When Tl3TbTm2Se6 in C2/m is calculated with r²SCAN+rVV10, the effective mass of holes along c* is 0.16 m₀, the hole eff. mass (a direction) is 0.46 m₀ and the effective hole mass parallel to b is 0.46 m₀.
We ran DFT-r2SCAN on TaCr2Na2Se6 in C2/m, monoclinic and found that its ΔH_f is -1.00 eV atom⁻¹.
We ran r²SCAN+rVV10 on Pt2NiRb2Se4 in Fmmm, orthorhombic and found that its hole effective mass along the c axis is 0.69 m₀, its effective hole mass parallel to b is 1.0 m₀ and its hole eff. mass (a direction) is 1.8 m₀.
When AgPd6Ge in P4/mmm, tetragonal is calculated with DFT-r2SCAN, the electric field gradient V_zz at Ag is 2.39 ×10²¹ V/m², the Ag quadrupolar asymmetry parameter η_Q is 0.00, the electric field gradient V_zz at Ge is -1.92 ×10²¹ V/m², the Ge quadrupolar asymmetry parameter η_Q is 0.00, the abs(C_Q) for Ge is 9.08 MHz and the highest Ge NQR frequency is 1.51 MHz.
We ran r²SCAN+rVV10 on Bi4I in C2/m and found that its Bi 6s PDOS per atom integrated over occupied states is 1.9, its centre of gravity of the occupied Bi 6s states with respect to the Fermi energy is -10.42 eV, its Bi 6p PDOS per atom integrated over occupied states is 3.0, its centre of gravity of the occupied Bi 6p states with respect to the Fermi energy is -2.22 eV, its I 5p PDOS per atom integrated over occupied states is 5.3 and its centre of gravity of the occupied I 5p states with respect to the Fermi energy is -2.52 eV.
We ran DFT-r2SCAN on AgLaCa in P-62m, hexagonal and found that its mean Bader effective charge Q_B of Ca is 1.19 e, its mean Bader effective charge Q_B of La is 0.73 e and its mean Bader effective charge Q_B of Ag is -1.92 e.
We ran r²SCAN+U on 8H-barium manganese trioxide and found that its bandgap pressure coefficient α_P is 29.6 meV/GPa, its calculated dE_g/d ln V is -3.32 eV, its calculated a_V (lowest direct gap) is -2.86 eV, its log-log slope of magnetic moment versus volume is 0.38 and its bulk modulus is 112 GPa.
When ZnHf4C2Sb in P-6m2, hexagonal is calculated with DFT-r2SCAN, the Hf-5d N(E_F) per eV per Hf atom is 0.58, the Zn-3d N(E_F) per eV per Zn atom is 0.018, the C-2p N(E_F) per eV per C atom is 0.11, the Sb-5s N(E_F) per eV per Sb atom is 0.036 and the Sb-5p N(E_F) per eV per Sb atom is 0.62.
We ran DFT-r2SCAN on BiPd6Sr2 in C2/m, monoclinic and found that its G is 23.5 GPa, its modulus of elasticity in tension is 65.0 GPa, its ν is 0.38, its volumetric mass density is 9.08 g/cm3, its bulk modulus is 89.4 GPa and its universal anisotropy index (5G_V/G_R + K_V/K_R − 6) is 1.2.
When the 119Sn Mössbauer spectrum of SnUN in P4/nmm, tetragonal is calculated with DFT-r2SCAN, the isomeric shift of Sn referred to CaSnO3 or SnO2 is 2.25 mm/s, the tin quadrupole splitting Δ is 1.40 mm/s, the electric field gradient V_zz at Sn is -16.9 ×10²¹ V/m² and the Sn quadrupolar asymmetry parameter η_Q is 0.00.
We ran DFT-r2SCAN on tau-boride Ni20Ti3B6 and found that its mean Bader effective charge Q_B of Ti is 1.52 e, its mean Bader effective charge Q_B of Ni is -0.13 e and its mean Bader effective charge Q_B of B is -0.32 e.
We ran DFT-r2SCAN on Ni2GdP2 in I4/mmm, tetragonal and found that its real part of the dielectric constant at a wavelength of 633 nm is 3.0 and its ε″(633 nm) is 16.
When BaMnCl4 in I41/amd is calculated with r²SCAN+U+rVV10, the mean Mn spin magnetic moment including the spin polarization it induces is 5 μ_B.
We ran DFT-r2SCAN on ZnCu2La in R-3m, rhombohedral and found that its interband contribution to ε_2 at 0.5 eV is 61, its interband contribution to ε_2 at 0.75 eV is 41, its interband contribution to ε_2 at 1 eV is 34, its interband contribution to ε_2 at 1.25 eV is 25, its interband contribution to ε_2 at 1.5 eV is 21 and its interband contribution to ε_2 at 2 eV is 11.
We ran DFT-r2SCAN on AlGaFe2Mn2Ti2 in P-4m2, tetragonal (remark: metallic, and in good metals electrons carry most of the heat) and found that its Pugh's ductility index (B/G) is 1.70, its longitudinal elastic wave velocity (v_l) is 5.56 km/s, its shear-wave speed c_s is 3.19 km/s, its average elastic wave velocity v_m is 3.55 km/s, its Debye temperature is 441 K and its κ_ph,min is 1.2 W/mK.
When Al3Cu2RhHf3 in P-62m, hexagonal is calculated with DFT-r2SCAN, the closest Cu–Al contact distance is 2.49 angstrom, the closest Rh–Al contact distance is 2.58 angstrom and the closest Hf–Rh contact distance is 2.73 angstrom.
We ran DFT-r2SCAN on In4PtY in Cmcm, orthorhombic and found that its interband contribution to ε_2 at 0.5 eV is 65, its interband contribution to ε_2 at 0.75 eV is 47, its interband contribution to ε_2 at 1 eV is 36, its interband contribution to ε_2 at 1.25 eV is 34, its interband contribution to ε_2 at 1.5 eV is 36 and its interband contribution to ε_2 at 2 eV is 28.
When CdBaSbH in P4/nmm, tetragonal is calculated with r²SCAN+rVV10, the bulk elastic modulus is 37 GPa.
When Pu2LiRb3O9 in P-3m1, trigonal is calculated with r²SCAN+U, the maximum sphere-projected spin moment is 1.32 μ_B.
We ran DFT-r2SCAN on Y3NiPt2Pb3 in P-62m and found that its color coordinate L* is 77, its colour parameter a* is 1, its b* coordinate in CIELAB colour space is 0.00 and its chroma (C*_ab) is 1.
We ran DFT-r2SCAN on Ti2Si in I4/mcm, tetragonal and found that its single-crystal elastic constant C11 is 258 GPa, its single-crystal elastic constant C12 is 104 GPa, its single-crystal elastic constant C13 is 76.2 GPa, its single-crystal elastic constant C33 is 314 GPa, its single-crystal elastic constant C44 is 131 GPa and its single-crystal elastic constant C66 is 101 GPa.
When La4CoSnSb in Cmcm is calculated with DFT-r2SCAN, the La 5d PDOS per atom integrated over occupied states is 2.1, the centre of gravity of the occupied La 5d states with respect to the Fermi energy is -1.98 eV, the La 4f PDOS per atom integrated over occupied states is 0.2, the centre of gravity of the occupied La 4f states with respect to the Fermi energy is -1.46 eV, the Co 3d PDOS per atom integrated over occupied states is 7.9 and the centre of gravity of the occupied Co 3d states with respect to the Fermi energy is -2.16 eV.
We ran r²SCAN+U on Fe2O(PO4) in Pnma and found that its mean Bader effective charge Q_B of Fe is 1.75 e, its mean Bader effective charge Q_B of P is 3.90 e and its mean Bader effective charge Q_B of O is -1.48 e.
When CrTi10Sb5 in I422, tetragonal is calculated with DFT-r2SCAN, the ΔH_f is -0.50 eV atom⁻¹.